Simulation summary

Compound	Case	Method	Lattice thermal conductivity (κ_l) along [100] [W m-1 K-1]	Lattice thermal conductivity along the b axis [W m-1 K-1]	Lattice thermal conductivity along the c axis [W m-1 K-1]
wurtzite indium mononitride	T = 600 K	r2SCAN	45	45	51